We ran PBEsol (partly with r2SCAN force constants) + T-matrix and Boltzmann transport on Ti_Si in 3C-CSi in F-43m, cubic (neutral, 1e20 defects/cm³) (remark: the same calculation in r2SCAN missed its lab check; may not be converged in the phonon mesh; from a small supercell, whose images affect the defect strongly) and found that its reduction of the lattice thermal conductivity at 300 K is 46 % and its added thermal resistivity at 300 K is 1.8 m K/kW.